When a substitutional chlorine impurity at the carbon site (Cl_{C}) in zinc-blende silicon carbide (defect charge of +3) is calculated with DFT-PBEsol (remark: from a small supercell, whose images affect the defect strongly), the direction-independent on-site spring constant k of chlorine is 10.3 eV/Å². We ran hybrid DFT (HSE06) on chlorine in an interstitial position (Cl_{i}) in diamond cubic silicon (defect charge of +1) (remark: from a small supercell, whose images affect the defect strongly; rough, as an atom is too loosely held to be harmonic) and found that its on-site spring constant k_min of chlorine in the most compliant direction is 0.9 eV/Å², its on-site force constant of Cl along the intermediate principal axis is 7.1 eV/Å² and its maximum principal value of the onsite force-constant tensor Φ_ii of the chlorine atom is 22.1 eV/Å².